compound, symmetry, case, theory, remark, result
clean Ru(0001), -, "reaction Ru(EtCp)(NC4H4) → Ru(EtCp)* + NC4H4* (Ru(EtCp)(NC4H4) = (ethylcyclopentadienyl)(pyrrolyl)ruthenium) at a full inhibitor layer of butanethiol (bound by BuSH → C4H9S* + ½ H2; 5.7 per nm²), less one molecule per cell,, 1.57 nm² supercell", r2SCAN+rVV10, "an unconfirmed saddle; the inhibitors move aside, over an unknown barrier", reacting Ru-N distance at the transition state 2.32 Å; reacting Ru-C distance at the transition state (shortest of 5) 2.22 Å; reacting Ru-C distance at the transition state (longest of 5) 3.90 Å; reacting Ru-Ru distance at the transition state 3.43 Å
amorphous InGaO_x (In/Ga = 3/1), -, "O atom (bonded to 3 In and 1 Ga at 1.93 to 2.29 Å), defect-free, melt-quenched sample 4", LAK on r2SCAN geometries, such values missed their lab check; a learned potential made the glass, quadrupole coupling C_Q of ¹⁷O 2.48 MHz
HfZrO₄, #7, "C_O-V_O, polar orthorhombic phase, Hf and Zr in alternate (001) planes, charge +3, spin 1/2, on the O site with 1 Hf and 2 Zr at a mean 2.11 Å and the O site with 2 Hf and 1 Zr at a mean 2.11 Å, about C1 symmetry, nucleus: Zr with 6 O at 2.04 to 2.28 Å and 1 C at 2.27 Å, 2.27 Å from the atom with the most spin", r2SCAN on HSE06 geometries, the isotropic part is numerically unsure by about 3 MHz; the isotropic part lacks core polarization; in a test radical the isotropic part was over 25% off the all-electron value, isotropic ⁹¹Zr hyperfine coupling a 7.14 MHz
the reaction CH3CCH* → CH2CCH* + H* on Si-terminated NiSi2(111), -, -, harmonic transition-state theory on rev-vdW-DF2, this method missed its lab check on barriers, "log10 of the forward rate constant in s⁻¹ (200 °C) 2.9; log10 of the forward rate constant in s⁻¹ (300 °C) 4.6; log10 of the forward rate constant in s⁻¹ (400 °C) 5.7; log10 of the backward rate constant in s⁻¹ (300 °C, per site at unit coverages) 7.6; log10 of the reaction probability per collision from the gas (300 °C) 0.0"
ZnO, -, "P_Zn, charge +3, C3v symmetry, local vibrational mode: the 3rd highest of 3 found about its light atoms, mostly of atoms other than the defect's P", HSE06 at r2SCAN's lattice, "its lab check passed, but had no case like this; further local modes may be missing", harmonic wavenumber 890 cm-1
InGaZnO₄, #10, "Mg_Zn-Oᵢ, Ga and Zn ordered in rows, charge -2, atom: Ga with 5 O at 1.87 to 1.99 Å, 1.9 Å from the defect", PBEsol ΔSCF on r2SCAN geometries, "such values missed their lab check, which had only other elements", core-level Ga 2p binding-energy shift (relative to the perfect crystal) -0.96 eV
bare Cu(111), -, "adsorbed atomic I, coverage 1.14 per nm²", r2SCAN on r2SCAN+rVV10 geometries, -, work function with the adsorbate 4.74 eV
amorphous InZnO_x (In/Zn = 2/1), -, "O atom (neighbours Zn at 1.98 Å (which has 4 O), Zn at 2.03 Å (5 O), In at 2.21 Å (6 O), In at 2.30 Å (5 O); 2.4 Å from the defect) at interstitial H (charge 0; as H on metal; nearest metals Zn at 1.7 Å, In at 2.3 Å, Zn at 2.4 Å, Zn at 2.6 Å and In at 3.2 Å)", LAK on r2SCAN geometries, a learned potential made the glass; the structure isn't a minimum in HSE06; this form is never the stable one in HSE06, net s spin on the atom (in its PAW sphere) 0.003 electrons; net p spin on the atom (in its PAW sphere) 0.082 electrons
dissociation of gaseous Ta(GeH₃)Cl₄ into TaCl₄ and GeH₃, -, -, B2GP-PLYP-D3(BJ)//ωB97X-D3(BJ), not checked against measurements, bond dissociation energy at 0 K 2.04 eV
the product complex of the gas-phase protolysis Cu(acac)2 + HI → Cu(acac)I + Hacac, -, "doublet; Hacac: acetylacetone (enol), acac: acetylacetonate", ωB97X-D3(BJ), -, Cu-O distance (bond that the reaction breaks) 2.02 Å; Cu-O Mayer bond order (bond that the reaction breaks) 0.36; H-I distance (bond that the reaction breaks) 4.22 Å; H-I Mayer bond order (bond that the reaction breaks) 0.00; Cu-I distance (bond that the reaction forms) 2.52 Å; Cu-I Mayer bond order (bond that the reaction forms) 0.90
α-AlF₃(112̄0), -, "reaction Al* + 3 F* + Ga(NMe2)3(g) → Al vacancy + AlF2(NMe2)(g) + GaF(NMe2)2(g) at a top Al atom (originally bonded to 5 F), 1.39 nm² surface cell", r2SCAN+rVV10, this method missed its lab check on which materials etch, overall reaction energy per atom removed 4.44 eV
H-terminated Si(100)-(2×1) (initially one H per dimer atom) with 5.1 H atoms per nm² replaced by F, -, "recoil ejection of F from the surface, F knocked outward at 0° to the surface normal, no atom higher, 1 F-Si bond to the substrate, 1.18 nm² supercell at 0 K", DFT-r2SCAN, Bader's method divides the host's own bonds unreliably, mean Bader charge of the Si bonded to it (before the kick) 0.80 e
AlN, -, Er_Al, r2SCAN with HSE06 band edges + a polaron self-interaction correction, -, zero phonon line (electron capture at charge +1) 5.16 eV; relaxation energy (electron capture at charge +1) 0.63 eV; mean phonon energy (electron capture at charge +1) 72 meV; lower bound on the Huang Rhys factor (electron capture at charge +1) 8.7; classical barrier to nonradiative capture (electron capture at charge +1) 8.20 eV; emission width at 300 K (electron capture at charge +1) 0.53 eV
the second transition state in the aqueous cleavage of the Ge-Ge bond of Ge(GeH3)(OH)2-GeH3 (a cluster model of germanium) by H3PO4, -, "3 further explicit waters, etchant at 1 mol/L, associative path; at this point: Ge-Ge breaks", B3LYP-D4/C-PCM, -, Ge-Ge distance (bond to the leaving group) 3.204 Å; magnitude of the imaginary frequency 80 cm-1
amorphous GaZnO_x (Ga/Zn = 1/2), -, "O atom (bonded to 1 Ga and 2 Zn; to 1 Ga and 3 Zn without the defect; 3.97 Å from the defect) at an O vacancy holding two H (charge 0; as two H on metals; the missing O was bonded to 2 Ga and 1 Zn; nearest metals Ga at 1.8 Å, Zn at 2.0 Å, Zn at 2.5 Å, Zn at 2.6 Å and Zn at 3.5 Å)", LAK on r2SCAN geometries, such values missed their lab check; a learned potential made the glass; includes a lasting rearrangement of the glass, quadrupole coupling C_Q of ¹⁷O 4.15 MHz
Mo((CH3)3CN)2(CH3NCH2)(N(CH3)2) adsorbed on Si-terminated tetragonal MoSi2(112), -, -, rev-vdW-DF2, -, net Bader charge on the adsorbate -1.19 e; work function change on adsorption (one adsorbate per 1.65 nm²) -1.28 eV; highest harmonic wavenumber of the adsorbate 3057 cm-1